Simulation summary

Calculations on TaTiIr₄ [F-43m] with PBEsol yield a density of 17.67 g cm⁻³, a mean NN distance of 2.693 Å, a cell length a of 7.211 Å and an average Ta-site bond length (16 nearest neighbors) of 3.023 Å.
Calculations on LaVO₃ [Pm-3m] with PBEsol (remark: not the ground state) yield a density of 6.970 g cm⁻³, a mean NN distance of 2.080 Å, a cell length a of 3.841 Å and an average V-site bond length (6 nearest neighbors) of 1.920 Å. Experimentally, it has a = 3.91 Å (perovskite).
With LDA, we obtain for Ti₂O₃ [R-3c] a density of 4.798 g cm⁻³, a mean NN distance of 1.982 Å, a cell length a of 5.001 Å, a c of 13.78 Å and an average Ti-site bond length (6 nearest neighbors) of 2.012 Å. Experiment gives it a density of 4.53 g/cm³ (298 K) and a = 5.157, c = 13.61 Å (corundum, 296 K, X-ray diffraction).
With r²SCAN, we obtain for FePO₄ [Cmcm] (spins alternating (001) planes) a density of 3.881 g cm⁻³ and a mean NN distance of 1.596 Å. Measurements on FePO4 (ε, Cmcm) find a density of 3.84 g/cm³ (metastable high-pressure polymorph).
Calculations on AgPt [P3m1] with PBEsol yield a density of 16.10 g cm⁻³, a mean NN distance of 2.769 Å, a cell length a of 2.769 Å, a c of 9.409 Å and an average Pt-site bond length (12 nearest neighbors) of 2.802 Å.
With PBEsol, we obtain for Ir₄SiGe [P-6m2] a density of 17.31 g cm⁻³, a mean NN distance of 2.511 Å, a cell length a of 4.196 Å, a c of 5.470 Å and an Ir-site bond distance averaged over the first neighbor shell of 2.713 Å.
With PBEsol, we obtain for L12 Pt₃Sn [Pm-3m] (-1.5% biaxial strain in the (110) plane) a density of 18.38 g cm⁻³, a mean NN distance of 2.790 Å, a min. Sn–1NN distance of 2.790 Å, a longest Sn bond length in the first coordination shell of 2.887 Å and a strain along the (110) plane normal of 1.919 %.
With PBEsol, we obtain for In₂AlN₃ [P3m1] a density of 6.003 g cm⁻³, a mean NN distance of 2.017 Å, a cell length a of 3.377 Å, a c of 8.366 Å and an average N-site bond length (4 nearest neighbors) of 2.079 Å.
With rev-vdW-DF2, we obtain for Ge₂ZnO₃ [P4mm] a density of 4.789 g cm⁻³, a mean NN distance of 2.041 Å, a cell length a of 3.730 Å, a c of 12.89 Å and an average Ge-site bond length (4 nearest neighbors) of 2.108 Å.
Calculations on Sn₂CdSeTe₂ [P3m1] with PBE yield a density of 6.363 g cm⁻³, a mean NN distance of 3.053 Å, a cell length a of 4.397 Å, a c of 10.66 Å and an average Cd-site bond length (6 nearest neighbors) of 3.011 Å.
Calculations on cubic CsCdCl3 [Pm-3m] (+1.5% biaxial strain in the (001) plane) with PBE yield a density of 3.794 g cm⁻³, a mean NN distance of 2.890 Å, a min. Cl–1NN distance of 2.635 Å, a longest Cl bond length in the first coordination shell of 2.702 Å and a strain along the (001) plane normal of -1.032 %. In the lab, unstrained CsCdCl3 (P63/mmc) shows a density of 3.96 g/cm³ (single crystal, measured density).
With PBE, we obtain for TiCrC2 [P4/mmm] a density of 5.466 g cm⁻³ and a mean NN distance of 2.085 Å.
Calculations on BiScSTe₂ [R3m] with r2SCAN+D3(BJ) yield a density of 6.170 g cm⁻³, a mean NN distance of 2.876 Å, a cell length a of 4.084 Å, a c of 60.51 Å and an average Sc-site bond length (6 nearest neighbors) of 2.767 Å.
With LDA, we obtain for W2F5 [C2/c] a density of 8.609 g cm⁻³, a mean NN distance of 1.990 Å, a cell length a of 9.641 Å, a length of lattice vector b of 7.751 Å, a c of 5.812 Å and a lattice parameter β (conventional cell) of 124.7 °.
With PBE, we obtain for Ga3P2As [C222] a density of 4.402 g cm⁻³, a mean NN distance of 2.404 Å, a cell length a of 5.583 Å, a length of lattice vector b of 16.75 Å and a c of 5.585 Å.
With PBE, we obtain for TiWCu3Ni3 [Pmm2] a density of 9.796 g cm⁻³, a mean NN distance of 2.522 Å, a cell length a of 4.259 Å, a length of lattice vector b of 4.352 Å, a c of 5.474 Å and an average Cu-site bond length (12 nearest neighbors) of 2.666 Å.
Calculations on Al₃Te₄ [Fd-3m] with PBEsol yield a density of 5.094 g cm⁻³, a mean NN distance of 2.693 Å, a cell length a of 11.55 Å and an Al-site bond distance averaged over the first neighbor shell of 2.767 Å.
With PBEsol, we obtain for Co₂NiSi₆ [Cmmm] a density of 5.056 g cm⁻³, a mean NN distance of 2.298 Å, a cell length a of 5.327 Å, a length of lattice vector b of 16.00 Å and a c of 5.318 Å.
With PBEsol, we obtain for BaLaFe2O6 [R32] a density of 6.986 g cm⁻³, a mean NN distance of 2.074 Å, a cell length a of 5.461 Å, a c of 13.36 Å and an average Ba-site bond length (12 nearest neighbors) of 2.731 Å.
Calculations on Pb₂ZrSnO₆ [P4/mmm] with PBEsol yield a density of 8.672 g cm⁻³, a mean NN distance of 2.207 Å, a cell length a of 4.115 Å, a c of 8.145 Å and an average Pb-site bond length (12 nearest neighbors) of 2.900 Å.
Calculations on ZrHfS₄ [R-3m] with r²SCAN yield a density of 5.690 g cm⁻³, a mean NN distance of 2.549 Å, a cell length a of 4.699 Å, a c of 18.22 Å and an average Hf-site bond length (8 nearest neighbors) of 2.696 Å.
Calculations on TiAgIr2 [P4/mmm] with PBEsol yield a density of 15.33 g cm⁻³, a mean NN distance of 2.724 Å, a cell length a of 3.949 Å, a c of 3.752 Å and an average Ir-site bond length (12 nearest neighbors) of 2.747 Å.
With PBEsol, we obtain for RuWN₂ [R-3m] a density of 13.32 g cm⁻³, a mean NN distance of 2.142 Å, a cell length a of 3.181 Å, a c of 13.36 Å and an average Ru-site bond length (6 nearest neighbors) of 2.137 Å.
With PBE, we obtain for cubic PbZrO3 [Pm-3m] a density of 7.835 g cm⁻³, a mean NN distance of 2.267 Å, a cell length a of 4.187 Å and a minimum distance from Pb to any other atom of 2.961 Å. When it is measured, the density is 7.9826 g/cm³ (cubic perovskite, 520 K, X-ray density from lattice constant) and a = 4.16 Å (cubic perovskite, paraelectric, 523 K).